First-principles data

zinc-blende GeSi in F-43m, Br on Ge's site by r2SCAN with HSE06 band edges (remark: a lower state may be missing) → transition level above valence band (+1/0) 0.71 eV, transition level below conduction band (+1/0) 0.39 eV